With HSE06 on r2SCAN geometries, we obtain for a Zn atom (bonded to 4 O; 3.19 Å from the defect) at an O vacancy holding two H (charge +2; as one H on metal and a hydroxyl; the missing O was bonded to 2 Ga and 2 Zn; nearest metals Ga at 1.8 Å, Ga at 1.9 Å, Zn at 2.6 Å, Zn at 3.4 Å and Zn at 3.6 Å) in amorphous InGaZnO4 with a low mass density of 5.24 g cm⁻³ (remark: such values missed their lab check; a learned potential made the glass; includes a lasting rearrangement of the glass; the sign means little, as η is near 1) an electric quadrupole interaction constant C_Q(⁶⁷Zn) of -34.6 MHz.